Simulation summary

compound & symmetry & system & method & remark & result & observed \\
\hline
triclinic C6Al2Cl10N2S4 & P-1 & -1% uniaxial strain along [001] & rVV10 & - & hole effective mass (harmonic mean over directions) 2.452 mₑ; elastic strain energy 0.061 meV atom⁻¹; uniaxial tensile stress (negative in compression) -0.063 GPa & - \\
9R-zinc(II) sulfide & - & - & M05 & - & computed minimum vertical band gap 4.241 eV & ZnS (β, F-43m): band gap = 3.66 eV \\
cubic NbMnRhAl & F-43m & - & LDA & - & electronic DOS in a window of about ±0.2 eV centered on the Fermi energy 0.107 states/eV per atom & - \\
TiMo2Se6 & P3m1 & +1.8% shear strain between [1-100] and [11-20] & r2SCAN+D3(BJ) & - & mean distance to the closest neighbouring atom 2.530 Å; d_min(Se–first shell) 2.528 Å; maximum first-shell bond length around selenium 2.546 Å & - \\
V3Fe4 & I4/mmm & - & PBEsol+DMFT & - & computed band-gap energy 0.0 eV & - \\
tetragonal MgCd4O5 & I4/m & +1% uniaxial strain along [100] & MACE-MPA-0 (machine-learned potential) & - & volume per atom 13 Å3/atom & - \\
monoclinic C2H6Se6 & P21/c & -1.5% uniaxial strain along [010] & r2SCAN+D3(BJ) & - & computed band-gap energy 0.6 eV & - \\
tetragonal Hf2ZrNi4As4 & I-42m & - & r²SCAN & - & volume per atom 17 Å3/atom & - \\
rhombohedral CdSn2As2 & R-3m & - & PET-MAD-S 1.6 (machine-learned potential) & - & lowest ω_opt(Γ) (< 0 if imaginary) 60.26 cm⁻¹ & - \\
monoclinic La4PdO7 & C2/m & - & HSE06 & - & computed minimum vertical band gap 2.614 eV & - \\
B2 titanium monoaluminide & - & - & PBEsol & doubtful: the cell is unstable against strain in DFT & C11 84.93 GPa; C12 135.8 GPa; C44 74.80 GPa & - \\
trigonal Na2TeF6 & P312 & - & HSE06 & - & computed band-gap energy 4.9 eV & - \\
trigonal Ga2Al2NSb3 & P3m1 & on the lattice of Ga2Al2NAs3 & HSE06 & - & computed band-gap energy 0.0 eV & - \\
Ca2In & Cmcm & - & r²SCAN & - & ΔE_f -0.4 eV atom⁻¹ & - \\
orthorhombic RePd5 & Cmmm & - & r2SCAN+SOC & - & volume per atom 15 Å3/atom & - \\
rhombohedral Hg2SSe & R3m & R3m order with 50% unlike pairs & SOGGA & doubtful: it includes the strain energy of another functional's geometry & E_rel (reference: R3m ordering, 25% unlike pairs) 0.113 meV atom⁻¹ & - \\
trigonal Ti2MoS4Se2 & P3m1 & - & rev-vdW-DF2 & - & volumetric mass density 4.409 g/cm3; mean distance to the closest neighbouring atom 2.471 Å; lattice constant a 3.318 Å; unit cell dimension c 18.88 Å; mean distance between the titanium site and the 6 closest atoms 2.437 Å & - \\
PbSnS3 & Cmcm & - & PBEsol & - & hole effective mass (harmonic mean over directions) 0.473 mₑ; Voigt–Reuss–Hill shear modulus 25.51 GPa; Young's modulus (Voigt–Reuss–Hill average) 65.55 GPa; Poisson's ratio (Voigt–Reuss–Hill average) 0.285; aggregate compressional wave velocity V_P 3.707 km s⁻¹ & - \\
RuF2I2 & Cmmm & - & rVV10 & not the ground state & lowest ω_opt(Γ) (< 0 if imaginary) 95.65 cm⁻¹ & - \\
trigonal CoAu2In2 & P3m1 & - & HSEsol & doubtful & volume per atom 19 Å3/atom & - \\
hexagonal RuCo5Cu2 & P-6m2 & +3.38% shear strain between [11-20] and [0001] & r²SCAN & - & net magnetic moment μ 1.2 μB/atom & - \\
ZnTl3AsSe4 & P1 & -1% biaxial strain in the (001) plane & PBEsol & - & volume per atom 28 Å3/atom & - \\
monoclinic MgZn2Te3 & Cc & - & r²SCAN & - & volume per atom 30 Å3/atom & - \\
monoclinic La4SbP2S & P2/m & - & MS0 & - & volume per atom 29 Å3/atom & - \\
cubic ScAgZn2 & Fm-3m & - & HSE12s & - & computed band-gap energy 0.0 eV & - \\
PdNi2CoIn2 & Cmmm & - & PBEsol+SOC & - & net magnetic moment μ 0.5 μB/atom & - \\
rutile VO2 & P42/mnm & - & r²SCAN & - & electronic DOS in a window of about ±0.2 eV centered on the Fermi energy 0.459 states/eV per atom; spin polarisation in the vicinity of the Fermi level 100 %; largest single-site spin moment (m_max) 1.118 Bohr magnetons & - \\
tetragonal HfTiMoCo & P4mm & - & PBEsol & - & volume per atom 15 Å3/atom & - \\
monoclinic MgZn2InGaO6 & Pm & - & r²SCAN & - & m_e* 0.24 mₑ & - \\
tetragonal La2RhAl4Ge2 & I4/mmm & - & MACE-MPA-0 (machine-learned potential) & without LO-TO splitting & ω_max(Γ) 353 cm⁻¹ & - \\
hexagonal MgMoN2 & P63/mmc & - & DD-RSH-CAM & - & computed band-gap energy 1.3 eV & - \\
tetragonal Sr2MgBN3 & P4/mmm & - & BEEF-vdW & - & ΔE_f -0.8 eV atom⁻¹ & - \\